Calculated properties

[r2SCAN] beta-Si3N4 (space group P6_3/m), missing N atom adjacent to a substitutional C impurity at the N site, 3-fold Si-coordinated N site (mean distance 1.74 Å) and 3-fold Si-coordinated N site (mean distance 1.74 Å), total magnetic moment 1 μB for q = -1 and 0 μB for q = -2, metastable configuration for q = -1 (remark: the pair isn't bound at some charges): offset ΔQ of the potential energy curve minima for charge states -1 and -2 = 1.64 amu^½ Å, largest atomic displacement between the -1 and -2 charge states = 0.22 Å
[DD-PBE0 on HSE06 geometries] rutile SnO2 (space group P42/mnm), In on Sn's site next to In on Sn's site, charge 0, spin 1, about Cs symmetry, nucleus: Sn with 6 O at 2.01 to 2.13 Å, 2.13 Å from the atom with the most spin: integrated spin magnetization in the atom's Voronoi volume = -0.007 electrons
[CCSD(T)//ωB97X-D3(BJ)] the gas-phase dissociative ionization e⁻ + AlCl3(PMe3) → AlCl3⁺ + PMe3 + 2 e⁻ (remark: not checked against measurements): thermochemical onset at 0 K = 13.08 eV
[PBEsol on HSE06 geometries] hexagonal La2O3 (space group P-3m1), missing O atom adjacent to a substitutional Si impurity at the La site, charge +2, spin 1/2, on the O site with 6 La at a mean 2.73 Å, about Cs symmetry, nucleus: La with 7 O at 2.35 to 2.85 Å, 3.81 Å from the atom with the most spin, mean of 2 alike (remark: the isotropic part lacks core polarization): isotropic part of the ¹³⁹La hyperfine tensor = 19.3 MHz, lanthanum-139 axial hyperfine parameter b (with A∥ = a + 2b) = 0.19 MHz
[PW6B95-D3(BJ)//ωB97X-D3(BJ)] gas-phase ligand exchange SiH2I2 + Si(CH3)3(N(CH3)2) → SiHI2N(CH3)2 + SiH(CH3)3 (remark: not checked against measurements): activation enthalpy ΔH‡ at 298 K for the singlet pathway from isolated reactants = 80.2 kJ/mol
[PBEsol on HSE06 geometries] HfZrO4 (space group Pc), Ti on Hf's site next to Y on Zr's site, polar orthorhombic phase, Hf and Zr in alternate (001) planes, charge 0, spin 1/2, about C1 symmetry, nucleus: Y with 8 O at 2.16 to 3.02 Å, part of the defect, 2.38 Å from the atom with the most spin (remark: a lower, rearranged state exists): integrated spin magnetization in the atom's Voronoi volume = 0.000 electrons
[HSE06] 3C-SiC (space group F-43m), F on C's site, net spin 1 μB at charge +2 and 0 μB at charge +1 (remark: such energies were too low in their lab check): vertical luminescence energy for conduction-band electron capture, initial defect charge +2 = 0.56 eV, vertical optical transition energy for electron ionization at q = +1 = 2.06 eV, vertical emission energy for recombination of a valence band hole with the defect in charge state +1 = 0.17 eV, E_opt (vertical), hole photoionization to the valence band from charge +2 = 1.66 eV
[HSE06 on r2SCAN geometries] amorphous form of InGaZnO4, O atom (bonded to 2 Ga and 1 Zn; to 1 In, 1 Ga and 1 Zn without the defect; 3.65 Å from the defect) at an O vacancy holding two H (charge 0; as one H on metal and a hydroxyl; the missing O was bonded to 3 In; nearest metals In at 2.0 Å, In at 2.2 Å, In at 2.3 Å, Zn at 3.0 Å and In at 3.2 Å) (remark: such values missed their lab check; a learned potential made the glass; includes a lasting rearrangement of the glass): ¹⁷O QCC (C_Q) = 4.71 MHz